Computed values

ωB97M-V/SMD//B3LYP-D4 run on aqueous oxidation of the Si-H bond of Si(OSiH3)(SiH3)2-H (a cluster model of silicon's native oxide) by H2O2 with F⁻, multi-step oxidation pathway, 3 extra explicit waters, 1 mol L⁻¹ pre-associated etchant (remark: this method missed its lab check; the change with temperature is unreliable) finished: free energy of activation ΔG_act (80 °C, max. rise from reactants or any prior minimum) = 108.9 kJ mol⁻¹, log10 of the Eyring rate constant per bond (s⁻¹) at 80 °C and 1 M preassociated etchant = -3.2
r2SCAN+rVV10 run on c(4×4)β reconstruction of clean AlAs(001), reaction GaCH3(g) → GaCH3* (adsorption of a growth species), 1.28 nm² surface cell (remark: a bond of the slab itself opens; its k-points omit Γ, so the gap may be too wide) finished: pre-adsorption slab HOMO vs. E_vac = -5.33 eV, lowest empty level of the slab prior to adsorption, with respect to the vacuum level = -4.16 eV, E_HOMO (vs. vacuum) of the slab with the adsorbed molecule = -4.94 eV, lowest unoccupied level of the slab with the molecule adsorbed, relative to vacuum = -4.13 eV
HSE06 run on PbZrO3 (Pbam), Au on Pb's site, on the 4h site with 8 O neighbours at a mean 2.73 Å finished: highest stable defect charge state = 3 e, lowest stable net charge = -3 e
HSE06 on r2SCAN geometries run on amorphous InGaZnO_x (In/Ga/Zn molar ratio 4/2/3), O atom (bonded to 1 In, 1 Ga and 1 Zn; 2.50 Å from the defect) at an O vacancy with one H 2.2 Å away (charge -1; as H on metal; the missing O was bonded to 2 In and 2 Ga; the metals nearest to the vacant site are In at 1.5 Å, Zn at 1.7 Å, In at 2.3 Å, Ga at 2.8 Å and Ga at 3.7 Å) (remark: such values missed their lab check; a learned potential made the glass; metals trap two of the electrons, and in HSE06 such forms are almost never as stable as charge +1) finished: C_Q (e²qQ/h) of ¹⁷O = 6.15 MHz